Calculated properties

Q: What does vdW-DF-cx give for La4RuCu2Au (Pmm2) (remark: doubtful: it includes the strain energy of another functional's geometry)?
A: The formation energy referenced to the Pmm2 phases of La4RuCu3 and La4RuAu3 is 12.45 meV/atom.

Q: What does r2SCAN meta-GGA give for Br substituting for Se (next to 3 Cr and 1 In) in InCr4CoSe8 (I-4m2) (1 in 16)?
A: The near-Fermi-level density of states (DOS, window half-width ≈ 0.4 eV) is 0.286 states/eV per atom, the spin polarisation near the Fermi level is 86.84 %, the net magnetic moment of the simulation cell (spin only) is 20.74 μ_B and the largest on-site spin moment is 3.331 μ_B.

Q: What does DFT (PBEsol) give for the C_N defect in Zr3InN2 (No. 194) (substitution level 1/12)?
A: The substitution energy E_sub is 1.65 eV.

Task: estimate the DFT (PBEsol) result for the Sn_In defect in MgHf4InC2 (No. 187) (substitution level 1/4).
Answer: near-Fermi-level density of states (DOS, window half-width ≈ 0.4 eV) 0.467 states/eV per atom

Q: What does HSE06 hybrid DFT give for the V_S^{0} defect (site 3 of 4) in Hg3Zn4S7 (No. 119) (cell size N_atoms = 28)?
A: The calculated largest E_g near the Fermi energy is 1.868 eV and the calculated ε(lowest unoccupied) − ε(highest occupied) is 1.868 eV.

Task: estimate the N12 result for a (010) film of SrAg2In5 (about 12 Å thick (on the ordered crystal's own axes)).
Answer: near-Fermi-level density of states (DOS, window half-width ≈ 0.2 eV) 0.410 states/eV per atom

Task: estimate the HSE06 hybrid DFT result for K2NaBP2 (No. 12).
Answer: calculated energy gap 2.55 eV

Task: estimate the r2SCAN meta-GGA result for a (110)-oriented TiPdZn2 surface (No. 216) (slab thickness = 6.5 Å).
Answer: average nearest-neighbor distance 2.581 Å, film thickness t from the outermost nuclear positions 4.856 Å and shortest nearest-neighbor distance 2.543 Å